| Crystal | Space group | System | Functional | Remark | Result |
|---|---|---|---|---|---|
| Si–N bond cleavage in the silicon nitride cluster model SiH(OH)2-NHSiH3 by HF with H3PO4 in aqueous solution | - | 3 further explicit waters, etchant at 1 mol/L, its parts already together, associative path | LC-ωPBE-D3(BJ)/SMD//B3LYP-D4 | this method missed its lab check; ωB97M-V's Si-N barriers are far below those from measured etch rates | ΔG‡ at 25 °C (maximum rise in G from the reactants or any prior minimum) 38.4 kJ mol⁻¹; log10 of the pseudo-first-order Eyring rate constant per bond in s⁻¹ at 25 °C and 1 mol/L preassociated etchant 6.1 |
| a shorted capacitor of polar (Pca21) Hf0.5Zr0.5O2 (001) between Si-ended CoSi2(001) electrodes | - | 8 cation planes thick, ordered alloy, fluorite-type CoSi2 strained to fit the film, abrupt single-domain model, polarization counted from cubic fluorite, with 1/2 F added for each outermost cation at its top interface, polarized toward the top interface | r²SCAN+rVV10 | the same calculation in HSE06 missed its lab check; the electrode is strained by up to 5.1% | electron barrier height for polarization directed away from the interface 1.54 eV; n-type SBH (polarization into the interface) 1.52 eV; hole Schottky barrier height with polarization pointing away from the interface 3.05 eV; Schottky barrier for holes ΦBp (P toward the contact) 3.07 eV |
| InGaZnO4 in the R3m structure with 2.78% I occupancy of the O positions (dopant density 1.4×10²¹ cm⁻³) | - | crystal with Ga and Zn in separate layers, periodic array of neutral dopants, site beside 1 Ga and 3 Zn, at the undoped r2SCAN lattice, no spin-orbit coupling | r²SCAN | not checked against measurements | dopant-induced CB edge shift (host-core reference) -0.004 eV; Bloch character retained by the conduction band edge 94 %; I character at the bottom of the conduction band 1.2 % |
| 4H-SiC | P63mc | Cr on C's site, 4H polytype, quasi-cubic (k) C site, neutral, 2 unpaired electrons, Cr relaxed off the site, like an interstitial beside a vacancy | HSE06 | from a small supercell, whose images affect the defect strongly | on-site spring constant k_min of chromium in the most compliant direction 12.6 eV/Å²; Cr self-force constant in the principal direction of intermediate stiffness 27.0 eV/Å²; on-site force constant of Cr along the stiffest direction 28.1 eV/Å² |
| reaction Ni(Me-amd)2* → Ni(Me-amd)* + Me-amd* on Ni(111) | - | Me-amd: N,N'-dimethylacetamidinate | harmonic transition-state theory on optB88-vdW//rev-vdW-DF2 | the same calculation in rev-vdW-DF2 missed its lab check on barriers; the barrier may be too low, as DFT didn't follow the whole path | log10(kf/s⁻¹) at 200 °C 6.5; log10(kf/s⁻¹) at 300 °C 8.1; log10(kf/s⁻¹) at 400 °C 9.2; log10 of the backward rate constant in site⁻¹ s⁻¹ at 300 °C and unit coverages 6.6; base-10 logarithm of the reactive sticking coefficient at 300 °C 0.0 |
| amorphous In-Zn-O with In:Zn = 1:1 | - | O atom (bonded to 1 In and 3 Zn; 2.96 Å from the defect) at an O vacancy (charge +2; the missing O was bonded to 4 In; nearest metals In at 2.3 Å, In at 2.5 Å, In at 2.7 Å, In at 2.8 Å and Zn at 3.1 Å) | LAK on r²SCAN geometries | such values missed their lab check; a learned potential made the glass; includes a lasting rearrangement of the glass | ¹⁷O C_Q 2.31 MHz |
| clean Si0.5Ge0.5(100) p(2×2) with asymmetric dimers | - | etch step (*Ge)2(*SiCl)GeCl → the surface without it + GeCl2(g) (GeCl2 leaving, with its neighbour's Cl; once the site has reacted with 1 Cl2), 1.22 nm² cell | HSE06-D3(BJ)//r²SCAN+rVV10 | for the first to leave a perfect terrace; its k-points omit Γ, so the gap may be too wide; one random arrangement of the alloy | computed thin-slab band gap including surface states after the reaction step and removal of any gaseous product 0.62 eV; E_HOMO − E_vac of the slab (after the step, any gaseous product desorbed) -5.05 eV; E_LUMO − E_vac of the slab (after the step, any gaseous product desorbed) -4.44 eV |
| cleavage of Ge-O in Ge(OH)3-OGe(OH)3 by HOOC-COOH in water, Ge(OH)3-OGe(OH)3 being a cluster model of GeO2 | - | 3 further explicit waters, etchant at 1 mol/L, associative path | PBE0-D3(BJ)/SMD//B3LYP-D4 | this method missed its lab check; the change with temperature is unreliable | log10 of the pseudo-first-order Eyring rate constant per bond in s⁻¹ at 80 °C and 1 mol/L etchant 3.5 |
| a single Na adatom on monolayer WSe2 | - | - | transition-state theory on HSE06//r²SCAN+rVV10 with r²SCAN+rVV10's prefactor | the same calculation in r2SCAN+rVV10 missed its lab check on barriers; only a scale, as the barrier is under 3 kT | per-path rate constant for hopping in the lowest-barrier direction at 25 °C 2.4e+11 s⁻¹; per-path rate constant for hopping in the lowest-barrier direction at 100 °C 3.9e+11 s⁻¹; per-path rate constant for hopping in the lowest-barrier direction at 250 °C 6.7e+11 s⁻¹; per-path rate constant for hopping in the lowest-barrier direction at 400 °C 9.1e+11 s⁻¹ |
| WO2Cl2 adsorbed on (112)-oriented, Si-terminated tetragonal WSi2 after prior adsorption of 5.6 I atoms/nm² | - | 1.24 nm² cell | r²SCAN+rVV10//rev-vdW-DF2 | may include a further rebuilding of the surface; a rough estimate, and no saddle; the path's top lies elsewhere | penetration barrier through the adlayer, relative to the gas-phase molecule 0.39 eV |
| reaction intermediate of ReF6 + TiCl4 → ReClF5 + TiCl3F (ligand exchange, gas phase) | - | doublet, with both the old and the new bonds | PBE0-D3(BJ)//ωB97X-D3(BJ) | not checked against measurements; strong spin-orbit coupling is left out | 298 K enthalpy referenced to the isolated reactants 45.7 kJ mol⁻¹ |
| 1,3-cyclohexadiene on Rh(100) | - | 1.16 nm² cell, chd: 1,3-cyclohexadiene | rev-vdW-DF2 | - | surface work function at 0.9 adsorbates/nm² 4.49 eV; average Bader charge per adsorbate at a coverage of 0.9 nm⁻² -0.11 e; surface work function at 1.7 adsorbates/nm² 3.86 eV; average Bader charge per adsorbate at a coverage of 1.7 nm⁻² -0.19 e; surface work function at 3.4 adsorbates/nm² 3.84 eV; average Bader charge per adsorbate at a coverage of 3.4 nm⁻² -0.31 e |
| initially bare α-Al2O3(1-102), after replacing 0.8 O per nm² by S | - | 1.22 nm² cell | r²SCAN+rVV10 | - | no. of broken back bonds (whole cell) 0 |
| gaseous MoCp(NH2)2 | - | name: diamido(cyclopentadienyl)molybdenum | binary-encounter-Bethe (BEB) theory on G0W0 levels//ωB97X-D3(BJ) | not checked against measurements; a ground state's spin is unsure | ⟨σ_ion v⟩ for Maxwellian electrons at kT_e = 2 eV 1.9e-15 m³/s; ⟨σ_ion v⟩ for Maxwellian electrons at kT_e = 3 eV 1e-14 m³/s; ⟨σ_ion v⟩ for Maxwellian electrons at kT_e = 5 eV 4.8e-14 m³/s; ⟨σ_ion v⟩ for Maxwellian electrons at kT_e = 10 eV 2e-13 m³/s |
| m-HfO2 | - | complex formed by a Ba-for-Hf substitution and a Ba-for-Hf substitution (Ba_Hf–Ba_Hf), charge -1, spin 1/2, about C1 symmetry, nucleus: Hf with 8 O at 2.12 to 2.32 Å, 2.32 Å from the atom with the most spin | DD-PBE0 on HSE06 geometries | this charge is never the stable one; the isotropic part lacks core polarization | isotropic hyperfine coupling constant of ¹⁷⁷Hf -15.2 MHz; ¹⁷⁷Hf dipolar HFC A_dip (A∥ = A_iso + 2A_dip) -0.69 MHz |
| an O vacancy with added S near the interface of amorphous La2O3 on amorphous SiO2 | - | 1.8 Å into the amorphous La2O3 from interface 1 | HSE06 | one site in one model; the passivant doesn't stay bonded at the defect; the defect moves or rebonds away from this site; includes a wider rearrangement of the stack; an unsure charge correction; its depth differs with its charge; this method missed its lab check | (+6/+2) charge transition level above the a-La2O3 VBM 2.36 eV |
| α-quartz SiO2 | P3_221 | complex formed by a Si vacancy and an interstitial H atom (V_Si–H_i), in its lowest form at each charge | r²SCAN | depends on the cell's size; not checked against measurements | (0/−) acceptor level above the valence band 2.36 eV; pressure coefficient of the (0/-1) charge transition level with respect to the valence band edge -205 meV/GPa; rate of change with pressure of EC − ET for the (0/-1) level 298 meV/GPa |
| barium-doped ZrO2, monoclinic P21/c polymorph, 6.25% cation-site substitution, 3.12% of O sites vacant as compensation | - | clamped to the polar phase's (111) plane at +2% biaxial strain, in its own lowest orientation, one quasi-random Zr30Ba2O62 cell | HSE06 on r²SCAN+rVV10 geometries | not checked against measurements; the polar phase is strongly distorted | energy of the highest filled state with respect to the polar Pca2_1 film's, with the anions as the alignment reference -0.22 eV; anion-aligned conduction band edge, with the polar Pca21 film's conduction band edge as zero -0.10 eV |
| amorphous Ga-Zn-O with Ga:Zn = 5:1 | - | O atom (bonded to 1 Ga and 2 Zn; 3.59 Å from the defect) at interstitial H (charge -1; as H on metal; nearest metals Ga at 1.5 Å, Zn at 2.2 Å, Ga at 2.7 Å, Ga at 3.0 Å and Ga at 3.3 Å) | LAK on r²SCAN geometries | such values missed their lab check; a learned potential made the glass; usually not the lowest form at this charge; includes a lasting rearrangement of the glass | ¹⁷O C_Q 4.81 MHz |
| CCHCHCHC adsorbed on Ir(111) already carrying 3.9 N adatoms per square nanometre | - | 1.03 nm² cell | rev-vdW-DF2 | - | Bader charge on the adsorbate (net) -0.49 e; adsorption-induced work function shift Δφ -0.81 eV; harmonic ν_max of the adsorbate 3095 cm⁻¹ |
| diffusion of the interstitial H along the coincidence interface of RhAl(110) with O-terminated α-quartz SiO2(0001) | - | matched at 10:6 surface cells, rotated by 0°, SiO2 strained by 0.9% and -1.1% | r²SCAN | this method missed its lab check; an idealized interface; metastable, as the host can rebuild around the defect | defect segregation energy, E_seg, from the RhAl bulk to the boundary (negative for attraction) -2.06 eV |
| monolayer of Al2SeTe2 adopting the α-In2Se3 structure, layer sequence Te–Al–Te–Al–Se from top to bottom | - | the polar form is the one with its fourfold metal below, in a form that is polar, but stacked as AbBaC, on the polar form's lattice | LDA | not checked against measurements; rough, as the gap is nearly or fully closed; the gap closes away from the polar form, so it's sensitive to the k-mesh | total energy minus that of the polar structure -6.10 meV per 5-atom cell |
| fluorinated bixbyite Y2O3(111) surface with 3.1 bridging F/nm² | - | etch step *YF + HCl(g) → *YF-Cl + H (on 1 O), where Cl is shared with Y and Y (HCl splitting its H-Cl bond), at a site with one Y that starts bonded to O at 2.21, O at 2.27, O at 2.30, O at 2.32, O at 2.34 and F at 2.40 Å, 1.94 nm² cell | r²SCAN+rVV10 | not checked against measurements; no saddle was found | kinetic barrier from the starting point of the reaction pathway 0.00 eV |
| a free-standing (001) film of 6 cation layers cut from antipolar orthorhombic (Pbca) Hf0.5Zr0.5O2 | - | indexed on a 10.0 × 5.2 × 5.1 Å cell, Hf and Zr in alternate planes, bare, doped with 1 Sr for Hf and 1 O vacancy per 53 Å² cell, dopants in the outermost cation layer | PBEsol on r²SCAN+rVV10 geometries | the same calculation in r2SCAN+rVV10 missed its lab check; the doped film is only metastable with the dopants in the middle; includes a rearrangement of a face with the dopants in the middle | segregation energy from the film center, negative if favorable -1.960 eV per Sr |